As measured, undoped ZnS (4H, P63mc) has a band gap of 3.85 eV. With HSE06, we obtain for a vanadium-for-Zn substitution (site 2 of 2) in 4H-zinc sulfide (No. 186) (substituted fraction x = 1/16) (remark: doubtful) a calculated maximum bandgap in the neighbourhood of the Fermi energy of 1.329 eV.